Calculations on orthorhombic magnesium germanide (Mg2Ge) (Pnma) with MACE-MPA-0 (machine-learned potential) yield a mean atomic volume of 20.2 A^3/atom.